Calculated properties

ordered CdPbSe0.5S1.5 (C2, #5)
functional: r2SCAN
V/N: 24.0 A^3/atom